DFT results

With DFT (PBEsol), we obtain for NaCuHgSnS4 (I-4) (on the lattice of AgCuHgSnS4) a calculated band gap Eg of 0.29 eV.